{"formula": "trigonal ordered Hg0.5Zn0.5S0.75Se0.25", "sg": "P3m1, No. 156", "xc": "AM05+U", "theoretical energy gap [eV]": 0.40}